compound  space group  functional  remark  result
Gd$_{3}$WO$_{6}$(BO$_{3}$)  P6$_{3}$  DFT-r2SCAN  -  percent a-axis strain at 1% volumetric strain 0.34; percent expansion of the c axis for 1% volume expansion 0.32
MgZr$_{3}$N$_{4}$  I4/mmm  DFT-r2SCAN  In frozen waves, with the same functional and other k-points, the mode nearest to the one at 174 cm⁻¹ lies at 200, so that frequency is doubtful  percent a-axis strain at 1% volumetric strain 0.32; percent expansion of the c axis for 1% volume expansion 0.36
fergusonite lutetium niobate  C2/c  DFT-r2SCAN  -  percent a-axis strain at 1% volumetric strain 0.33; percent change in lattice parameter b per 1% change in volume 0.45; percent expansion of the c axis for 1% volume expansion 0.27
ErPdTl  P$\bar{6}$2m  DFT-r2SCAN  -  percent a-axis strain at 1% volumetric strain 0.22; percent expansion of the c axis for 1% volume expansion 0.55
Ni3O4  Cmmm  r2SCAN+U  -  percent a-axis strain at 1% volumetric strain 0.44; percent change in lattice parameter b per 1% change in volume 0.32; percent expansion of the c axis for 1% volume expansion 0.23
wesselsite (strontium copper tetrasilicate)  -  DFT-r2SCAN  -  percent a-axis strain at 1% volumetric strain 0.18; percent expansion of the c axis for 1% volume expansion 0.64
KCu$_{4}$S$_{3}$  P4/mmm  DFT-r2SCAN  -  percent a-axis strain at 1% volumetric strain 0.30; percent expansion of the c axis for 1% volume expansion 0.41
InS (indium monosulfide)  R$\bar{3}$m  r2SCAN+rVV10  -  percent a-axis strain at 1% volumetric strain 0.18; percent expansion of the c axis for 1% volume expansion 0.63